Crystal  Space group  Case  Functional  Remark  Result
PtAl  -  (110)-oriented film, about 9 Å thick, with Si for the outermost Al  DFT (LDA)  -  D(E) averaged from about 0.2 eV below to about 0.2 eV above E_F 0.410 states/eV per atom
TiNbSi2As2  P4mm  Mn on the Ti site (MnTi), 1 in 4  DFT-HSE06  -  D(E) averaged from about 0.4 eV below to about 0.4 eV above E_F 0.251 states/eV per atom; spin polarization near E_F 4.74 %; total spin moment per cell 3.031 μB; largest on-site spin moment 3.783 μB
Hf6Fe5Ni  Immm  neutral Fe vacancy defect (VFe) (site 2 of 3), 24-atom cell  mBEEF  -  D(E) averaged from about 0.4 eV below to about 0.4 eV above E_F 0.541 states/eV per atom
sodium nickel oxide (010) surface  P2_1/c  9.0 Å film  DFT-PBEsol  -  conduction band minimum below the vacuum level 3.68 eV
MnRh5In4  P4/mmm  (110) surface, 6.7 Å film  HSE03  -  electron work function 4.50 eV
CsRbC2  Pnma  neutral antisite Cs on the Rb sublattice (CsRb), 32-atom cell, from the pure elements  DFT-PBEsol  -  E_f 0.06 eV
Be2SSe  I-42d  As on the S site (AsS), 1 in 8  SOGGA11  -  computed largest spacing between adjacent energy levels near the Fermi level 1.516 eV; computed electronic gap between occupied and empty levels 0.000 eV
W9Sn2Pt16  C2  far pair  DFT-r2SCAN  -  D(E) averaged from about 0.4 eV below to about 0.4 eV above E_F 0.583 states/eV per atom; E_int of the pair (< 0 for attraction) 0.192 eV
hexagonal gallium(II) sulfide  -  Zr on the Ga site (ZrGa), 1 in 16  r2SCAN+D3(BJ)  -  lattice parameter a 3.607 Å; average distance from the dopant site to its 4 nearest neighbors 2.491 Å; ΔV_atom/V_atom 2.026 %
Ge5Si (001) surface  C2/m  10.2 Å film, hydrogen-capped  DFT (LDA)  -  ionisation energy 4.77 eV
IrRh2Al3  P4/mmm  -  DFT-PBEsol  -  B_0 224 GPa
NbW2Mo3  Cmmm  -  DFT-PBEsol  -  volume per atom 15.8 Å^3/atom
SrLaAgSe3 (100) surface  P2_1/m  7.6 Å film  DFT-r2SCAN  -  specific surface energy 0.73 J m-2
Ti4CuAg5  Amm2  -  DFT-HSE06  -  volume per atom 16.9 Å^3/atom
HfTi3Ga2  Pmc21  -  DFT-HSE06  -  D(E) averaged from about 0.4 eV below to about 0.4 eV above E_F 0.627 states/eV per atom
SrPd2As4  I4/mmm  -  r2SCAN+SOC  -  volume per atom 23.1 Å^3/atom
CaMg4Au2 (001) surface  P4_2/mnm  6.7 Å film  v2-sregTM  doubtful  D(E) averaged from about 0.2 eV below to about 0.2 eV above E_F 0.538 states/eV per atom
Ba2GaTe4  P2_1/m  Bi on the Te site (BiTe) (site 2 of 3), 1 in 16  PET-OMat-S (machine-learned potential)  doubtful: the cells may differ in a second way, such as a distortion that only some of them made, so their differences needn't come from the stated change  substitution energy E_sub 1.98 eV
LaZrTe3  C2/m  neutral Zr vacancy defect (VZr), 30-atom cell  DFT (LDA)  -  D(E) averaged from about 0.4 eV below to about 0.4 eV above E_F 0.403 states/eV per atom
V3Mn2Co  P4/mmm  -  DFT-r2SCAN  doubtful  magnetization M 0.30 μB per atom
Hf8C2N3 (110) surface  C2/m  11.0 Å film  HISS  -  electron work function 3.07 eV
ZrNbZn6  P4/mmm  neutral Zn vacancy defect (VZn) (next to 4 Nb and 8 Zn), 32-atom cell, from the pure elements  vdW-DF  doubtful: it includes the strain energy of another functional's geometry  E_f 2.15 eV
HfRuSi  Pnma  (100) surface, 12.7 Å film  DFT-PBEsol  -  specific surface energy 2.86 J m-2
Au3Ag2In3 (10-11) surface  P6_3/mcm  11.0 Å film  SOGGA  -  electron work function 4.32 eV
TiNb4C4  I4/m  -  DFT-r2SCAN  -  lattice parameter a 7.018 Å; lattice parameter c 4.483 Å
Cd4SeTeS2  Amm2  -  Stillinger-Weber (force field)  -  volume per atom 27.7 Å^3/atom
Sc3PdO (100) surface  I4/mcm  9.0 Å film  DFT-r2SCAN  -  D(E) averaged from about 0.2 eV below to about 0.2 eV above E_F 0.837 states/eV per atom
MgPb2SSe2 (11-20) surface  P3m1  10.2 Å film  DFT-PBEsol  -  conduction band minimum below the vacuum level 3.55 eV
CaAu6Ge2  P4/mmm  -  r2SCAN+SOC  -  D(E) averaged from about 0.4 eV below to about 0.4 eV above E_F 0.299 states/eV per atom
potassium iodate  R3  neutral K vacancy defect (VK) (12-fold site), 40-atom cell  DFT-r2SCAN  -  average outward relaxation of the first-neighbor shell around the defect 0.220 Å; largest atomic shift in the host crystal 0.424 Å
KCuSe (11-20) surface  P6_3/mmc  4.1 Å film  DFT-PBEsol  -  conduction band minimum below the vacuum level 1.87 eV
Ti2RuSi2 (100) surface  P4/mbm  9.2 Å film  DFT-r2SCAN  -  D(E) averaged from about 0.2 eV below to about 0.2 eV above E_F 0.647 states/eV per atom